Simulation summary

Formula	Symmetry	Functional	Result
HfV₂B₄	Immm, No. 71	r2SCAN meta-GGA	smallest boron–boron separation d_min 1.80 Å; first-neighbor distance r(V–B) 2.26 Å; first-neighbor distance r(Hf–B) 2.41 Å
Cs3Am2Cl8	P-1	r2SCAN+rVV10	first-neighbor distance r(Am–Cl) 2.75 Å; first-neighbor distance r(Cs–Cl) 3.27 Å
Rb₄Zn₇As₇	Cmcm, No. 63	r2SCAN+rVV10	first-neighbor distance r(Zn–As) 2.42 Å; smallest arsenic–arsenic separation d_min 2.50 Å; first-neighbor distance r(Rb–As) 3.36 Å
CaScZn₂	P4/mmm, No. 123	r2SCAN meta-GGA	first-neighbor distance r(Sc–Zn) 2.86 Å; first-neighbor distance r(Ca–Zn) 3.19 Å
MnNiZn2	I4/mmm	r2SCAN meta-GGA	first-neighbor distance r(Mn–Zn) 2.61 Å; first-neighbor distance r(Ni–Zn) 2.61 Å
LaNi4Sb12	Im-3	r2SCAN meta-GGA	first-neighbor distance r(Ni–Sb) 2.59 Å; first-neighbor distance r(La–Sb) 3.46 Å
W3MoSe2S6	P-6m2	r2SCAN+rVV10	first-neighbor distance r(Mo–S) 2.41 Å; first-neighbor distance r(W–S) 2.41 Å; first-neighbor distance r(W–Se) 2.51 Å
Cs₂BaThSe₄	P2/m, No. 10	r2SCAN+rVV10	first-neighbor distance r(Th–Se) 2.89 Å; first-neighbor distance r(Ba–Se) 3.22 Å; first-neighbor distance r(Cs–Se) 3.54 Å